Calculated properties

At the DFT-LDA level, a (110)-oriented tetragonal Au3Ag2 surface [P4/m] (18.0 Å thick) (remark: doubtful: it includes the strain energy of another functional's geometry) shows a γ_surf of 1.77 J/m2.
According to hybrid DFT (HSE06), a (110) film of BaVS3 (about 11 Å thick, with Te for the outermost S) (remark: doubtful) has a theoretical bandgap of 0.62 eV.
According to MS-B86bl, cubic ordered Hf0.5Ti0.5Mn2 [F-43m] (remark: doubtful) has an average DOS within approximately ±0.4 eV of the Fermi level of 0.881 states/eV per atom, a spin polarization near EF of 23.99 % and a largest single-site spin moment (m_max) of 1.124 μ_B.
According to rMS-RPBEl, Mo substituting for Ta in TaNbSi [Fmmm] (1 in 12) has an average DOS within approximately ±0.4 eV of the Fermi level of 0.648 states/eV per atom.
According to hybrid DFT (HSE06), Yb9Si14Ge [R3] has an average DOS within approximately ±0.4 eV of the Fermi level of 0.379 states/eV per atom.
At the hybrid DFT (HSE06) level, a (001)-oriented cubic AgAl surface [Fd-3m] (10.0 Å thick) shows a work function Φ of 4.35 eV.
At the hybrid DFT (HSE06) level, the (10-10) surface of NiAs-type BaO [P63/mmc] (9.7 Å film) shows a γ_surf of 0.62 J/m2.
At the DFT (r2SCAN) level, orthorhombic SrCuZn3 [Cmcm] shows an enthalpy of formation of -0.18 eV atom⁻¹.